formula & space group & system & functional & remark & result \\
\hline
Mg2Zn3S4Se & I-4m2 & - & vdW-DF2 & - & electron effective mass m* 0.18 mₑ \\
L12 SnPt3 & #221 & +2% (001) biaxial strain, out-of-plane dimension fixed & rev-vdW-DF2 & - & lowest zone-centre optic mode frequency (negative when imaginary) 67.47 1/cm \\
Ba3GeO5 & P-43m & - & rVV10 & doubtful & m_h* (harmonic average over directions) 1.063 mₑ \\
GaHf2C & #194 & - & rev-vdW-DF2 & - & volume per atom 16 Å^3/atom \\
Ti2Hf2As & #164 & - & DFT-HSE06 & - & compression modulus 112 GPa \\
AlTaNb & #74 & - & PET-OMat-S (machine-learned potential) & - & volume per atom 18 Å^3/atom \\
MgScTiCSn & #47 & - & DFT-PBEsol & - & density of electronic states g(E) within roughly 0.4 eV on either side of the Fermi level 0.565 states/eV per atom; max. Γ phonon freq. (computed cell) 611.9 1/cm; mixing energy relative to MgSc2CSn and MgTi2CSn in the P4/mmm structure 18.08 meV/atom \\
WNb5C3 & #156 & - & rMS-RPBEl & - & E_f -0.5 eV/atom \\
Ba2FeO2F2 & I4/mmm & - & r2SCAN-L & - & density of electronic states g(E) within roughly 0.2 eV on either side of the Fermi level 0.266 states/eV per atom; spin polarization near E_F -75.66 %; largest local spin magnetic moment μ_spin 3.315 Bohr magnetons \\
Sn3In5Ni4 & #215 & - & DFT-HSE06 & doubtful & mixing energy relative to NiSn2 and NiIn2 in the Fm-3m structure -30.19 meV/atom \\
Pb3S2Se & #164 & - & HISS+SOC & - & theoretical band gap E_g 0.3 eV \\
Li2O & Fm-3m & +2.4% biaxial strain in the (110) plane & DFT-HSE06 & - & theoretical E_g^dir 6.785 eV \\